Computed values

[r2SCAN (VASP)] silicon (Si) in P63/mmc, No. 194, In substituting for Si at the I3-type (T2) stacking fault on the (0001) plane, charge q = -1, vs. the same site in the bulk crystal (remark: not checked against measurements): site energy ΔE in a hexagonal (ABA) stacking environment, 1.2 Å from the central plane of the planar defect = 0.026 eV, relative energy of the site with local cubic stacking at a distance of 2.0 Å from the middle of the fault = 0.067 eV, relative energy of the site with local cubic stacking at a distance of 4.3 Å from the middle of the fault = 0.068 eV, site energy ΔE in a hexagonal (ABA) stacking environment, 5.1 Å from the central plane of the planar defect = 0.035 eV, site energy ΔE in a hexagonal (ABA) stacking environment, 13.8 Å from the central plane of the planar defect = -0.001 eV
[ωB97X-D3(BJ)] gaseous CoO(OH)⁻, quartet, anion of: hydroxooxocobalt: shortest central atom–ligand distance d(Co–O) = 1.660 Å, max. central atom-ligand distance d(Co-O) = 1.849 Å, angle O-Co-O = 179 °
[scalar-relativistic Hartree-Fock] Mg–Kr pair (neutral atoms, isolated), lowest-energy state found, with respect to the isolated atoms (remark: not checked against measurements): energy relative to the separated atoms at R = 0.2 Å = 8269.8 eV, energy relative to the separated atoms at R = 0.25 Å = 5189.4 eV, energy relative to the separated atoms at R = 0.3 Å = 3395.8 eV, energy relative to the separated atoms at R = 0.35 Å = 2311.4 eV, energy relative to the separated atoms at R = 0.4 Å = 1638.2 eV, energy relative to the separated atoms at R = 0.45 Å = 1205.2 eV
[r²SCAN] CoSi2 in Fm-3m, free-standing 2.45 nm thick (111) film, 24 atomic layers, both faces Si-terminated and cut 0.77 Å above the next Co layer, 300 K, current along [1-21] (remark: not checked against measurements): width-normalized ballistic conductance = 24.6 G₀/nm, Sharvin conductance per unit cross section GSh/A = 0.776 ×10¹⁵ S/m², ballistic conductance per area normalized to the bulk value = 0.955, conductivity relative to bulk at the same constant relaxation time = 0.776